Calculated properties

| formula | system | functional | remark | energy of reaction for ligand uptake [eV] |
|---|---|---|---|---|
| LiF (100) surface | reaction Li* + N2H4(g) → Li(N2H4)* at a top Li atom (originally bonded to 5 F), A = 1.18 nm² per surface cell | rev-vdW-DF2//r2SCAN+rVV10 | not checked against measurements | -0.45 |
| fluorinated α-Al2O3(0001) with 10.2 F/nm² | reaction Al* + F* + CH3SH(g) → Al(SCH3)* + HF(g) at a top Al atom (originally bonded to 3 F and 3 O), restructured surface, 1.37 nm² supercell | rev-vdW-DF2//r2SCAN+rVV10 | not checked against measurements; the surface has many rebuilt forms, and lower ones may exist | -0.02 |
| α-AlF3(01-12), six-coordinated site | reaction AlBr2* + F* + HBr(g) → AlBr3* + HF(g) at a top Al atom (originally bonded to 6 F), A = 1.92 nm² per surface cell | r2SCAN+rVV10 | not checked against measurements; a state may be metastable | 1.90 |
| a-SiO2, 1.4 free OH per square nanometre | reaction Si(acnac)2* + Hacnac(g) → Si(acnac)3* + H* (on O) (acnac = 4-iminopent-2-en-2-olate) at a top Si atom (originally bonded to 4 O), A = 1.45 nm² per surface cell | ωB97M-V//r2SCAN+rVV10 | not checked against measurements; a state is an ion pair, not a neutral adsorbed molecule; a state may be metastable; another Si also takes a fifth neighbour, which the equation doesn't show; crowded by its periodic images; one patch of a glass that a learned potential made; the site is in a strained three-membered ring; the surface is metastable, as it has a lower form | -1.60 |
| amorphous form of ZrF4 | reaction Zr* + F* + HBr(g) → ZrBr* + HF(g) at a top Zr atom (originally bonded to 6 F), A = 1.39 nm² per surface cell | HSE06-D3(BJ)//r2SCAN+rVV10 | not checked against measurements; one site of one small amorphous model | 0.15 |
| F-terminated m-HfO2(-111) (18.3 F nm⁻²) | reaction Hf(NH2)* + F* + NH3(g) → Hf(NH2)2* + HF(g) at a top Hf atom (originally bonded to 6 F; already out on the surface, 6.3 Å from its lattice site), restructured surface, 1.31 nm² supercell | ωB97M-V//r2SCAN+rVV10 | not checked against measurements; the surface has many rebuilt forms, and lower ones may exist; the surface is metastable, as it has a lower form | 0.74 |
| F-terminated β-Ga2O3(010) (11.6 F/nm²) | reaction Ga(NH2)2* + F* + NH3(g) → Ga(NH2)3* + HF(g) at a top Ga atom (originally bonded to 3 F and 2 O), A = 1.37 nm² per surface cell | rev-vdW-DF2//r2SCAN+rVV10 | not checked against measurements; a state may be metastable; the surface is metastable, as it has a lower form | 0.48 |
| β-ZrF4(100) bearing one additional ZrF4 unit | reaction Zr(NMe2)2* + F* + Ga(NMe2)3(g) → Zr(NMe2)3* + GaF(NMe2)2(g) at the added Zr atom (originally bonded to 6 F), A = 1.54 nm² per surface cell | HSE06-D3(BJ)//r2SCAN+rVV10 | not checked against measurements; a state may be metastable | -0.35 |
| NiF2 (110) surface | reaction Ni(Me2amd)* + F* + H(Me2amd)(g) → Ni(Me2amd)2* + HF(g) (Me2amd = N,N'-dimethylacetamidinate) at a top Ni atom (originally bonded to 5 F), A = 1.20 nm² per surface cell | rev-vdW-DF2//r2SCAN+rVV10 | not checked against measurements; crowded by its periodic images; its electronic state is in doubt | 0.93 |
| sixfold-coordinated site on GaF3(01-12) | reaction Ga* + F* + HBr(g) → GaBr* + HF(g) at a top Ga atom (originally bonded to 6 F), A = 2.01 nm² per surface cell | r2SCAN+rVV10 | not checked against measurements | -0.32 |
| MgF2 (110) surface | reaction Mg* + THF(g) → Mg(THF)* at a top Mg atom (originally bonded to 5 F), A = 1.58 nm² per surface cell | rev-vdW-DF2//r2SCAN+rVV10 | not checked against measurements | -1.25 |
| amorphous form of HfOF2 | reaction Hf(NH3)* + NH3(g) → Hf(NH3)2* at a top Hf atom (originally bonded to 6 F), A = 1.39 nm² per surface cell | HSE06-D3(BJ)//r2SCAN+rVV10 | not checked against measurements; a state may be metastable; one site of one small amorphous model | -1.35 |
| BaF2 (111) surface | reaction Ba* + TMEDA(g) → Ba(TMEDA)* (TMEDA = tetramethylethylenediamine) at a top Ba atom (originally bonded to 7 F), A = 1.48 nm² per surface cell | HSE06-D3(BJ)//r2SCAN+rVV10 | not checked against measurements | -1.08 |